DFT results

Ca$_3$OZn in Pm-3m, no. 221 by r²SCAN+rVV10 → bulk elastic modulus 53 GPa
Mo$_2$O$_8$ScTl in P-3m1, no. 164 by r²SCAN+rVV10 → bulk elastic modulus 44 GPa